DFT results

With DFT-r2SCAN, we obtain for a neutral Br-site vacancy (V_Br) in monoclinic InCsBr₂ in C2/c (32-atom host supercell) a net magnetic moment of the simulation cell (spin only) of 1 μ_B and a largest on-site spin moment of 0.161 μ_B.